Computed values

- BaCaGa$_{3}$ (Cmcm, No. 63): r²SCAN d$_{NN}$(Ga–Ga) 2.51 Å, nearest-neighbour Ca–Ga distance 3.19 Å, nearest-neighbour Ba–Ga distance 3.53 Å
- LiY$_{3}$SiS$_{7}$ (P6$_{3}$, No. 173): r²SCAN E(VB) − E(VB−1) 0.00 eV